Simulation summary

Calculations on NiZr4Si4 in C2/m with r2SCAN yield a volume-specific absorption cross-section σ_abs/V of a small sphere in H₂O (400–700 nm) of 14 μm²/μm³ and a volume-specific absorption cross-section σ_abs/V of a small sphere in H₂O (700–1350 nm) of 5.1 μm²/μm³.

With r²SCAN+rVV10, we obtain for Sr3Au4As2 in C2/m a volume-specific absorption cross-section σ_abs/V of a small sphere in H₂O (400–700 nm) of 16 μm²/μm³ and a volume-specific absorption cross-section σ_abs/V of a small sphere in H₂O (700–1350 nm) of 6.6 μm²/μm³.

Calculations on Al4Pd6Sr in P-6m2 with r2SCAN yield a volume-specific absorption cross-section σ_abs/V of a small sphere in H₂O (400–700 nm) of 22 μm²/μm³ and a volume-specific absorption cross-section σ_abs/V of a small sphere in H₂O (700–1350 nm) of 5.4 μm²/μm³.

Calculations on Ga2Fe6C in P4/mmm with r2SCAN yield a volume-specific absorption cross-section σ_abs/V of a small sphere in H₂O (400–700 nm) of 14 μm²/μm³ and a volume-specific absorption cross-section σ_abs/V of a small sphere in H₂O (700–1350 nm) of 4.8 μm²/μm³.

Calculations on VSc2B6 in P6/mmm with r2SCAN yield a volume-specific absorption cross-section σ_abs/V of a small sphere in H₂O (400–700 nm) of 16 μm²/μm³ and a volume-specific absorption cross-section σ_abs/V of a small sphere in H₂O (700–1350 nm) of 5.3 μm²/μm³.

Calculations on NaAmO2 in I41/amd with r2SCAN yield a volume-specific absorption cross-section σ_abs/V of a small sphere in H₂O (400–700 nm) of 2.1 μm²/μm³ and a volume-specific absorption cross-section σ_abs/V of a small sphere in H₂O (700–1350 nm) of 21 μm²/μm³.

Calculations on Cu5AgAu6 in Immm with r2SCAN yield a volume-specific absorption cross-section σ_abs/V of a small sphere in H₂O (400–700 nm) of 30 μm²/μm³ and a volume-specific absorption cross-section σ_abs/V of a small sphere in H₂O (700–1350 nm) of 1.3 μm²/μm³.

Calculations on Pt2CuIn in P4/mmm with r2SCAN yield a volume-specific absorption cross-section σ_abs/V of a small sphere in H₂O (400–700 nm) of 18 μm²/μm³ and a volume-specific absorption cross-section σ_abs/V of a small sphere in H₂O (700–1350 nm) of 4.8 μm²/μm³.

With r2SCAN, we obtain for Co3Ta2Si in P63/mmc a volume-specific absorption cross-section σ_abs/V of a small sphere in H₂O (400–700 nm) of 11 μm²/μm³ and a volume-specific absorption cross-section σ_abs/V of a small sphere in H₂O (700–1350 nm) of 4.4 μm²/μm³.

With r²SCAN+rVV10, we obtain for Ba5Zn3 in P4/mmm a volume-specific absorption cross-section σ_abs/V of a small sphere in H₂O (400–700 nm) of 38 μm²/μm³ and a volume-specific absorption cross-section σ_abs/V of a small sphere in H₂O (700–1350 nm) of 7.6 μm²/μm³.

Calculations on In6Li2Na in Immm with r2SCAN yield a volume-specific absorption cross-section σ_abs/V of a small sphere in H₂O (400–700 nm) of 11 μm²/μm³ and a volume-specific absorption cross-section σ_abs/V of a small sphere in H₂O (700–1350 nm) of 3.5 μm²/μm³.

With r2SCAN, we obtain for GaFePt2 in P4/mmm a volume-specific absorption cross-section σ_abs/V of a small sphere in H₂O (400–700 nm) of 12 μm²/μm³ and a volume-specific absorption cross-section σ_abs/V of a small sphere in H₂O (700–1350 nm) of 5.2 μm²/μm³.

Calculations on Au6LaSr2 in P6/mmm with r2SCAN yield a volume-specific absorption cross-section σ_abs/V of a small sphere in H₂O (400–700 nm) of 26 μm²/μm³ and a volume-specific absorption cross-section σ_abs/V of a small sphere in H₂O (700–1350 nm) of 11 μm²/μm³.

With r2SCAN, we obtain for Sn4Au3PtLa2 in P-4m2 a volume-specific absorption cross-section σ_abs/V of a small sphere in H₂O (400–700 nm) of 17 μm²/μm³ and a volume-specific absorption cross-section σ_abs/V of a small sphere in H₂O (700–1350 nm) of 6.0 μm²/μm³.

Calculations on GaCuMgSc in F-43m with r2SCAN yield a volume-specific absorption cross-section σ_abs/V of a small sphere in H₂O (400–700 nm) of 16 μm²/μm³ and a volume-specific absorption cross-section σ_abs/V of a small sphere in H₂O (700–1350 nm) of 6.2 μm²/μm³.

Calculations on ZrSc2Ca3As6 in C2/m with r2SCAN yield a volume-specific absorption cross-section σ_abs/V of a small sphere in H₂O (400–700 nm) of 20 μm²/μm³ and a volume-specific absorption cross-section σ_abs/V of a small sphere in H₂O (700–1350 nm) of 9.2 μm²/μm³.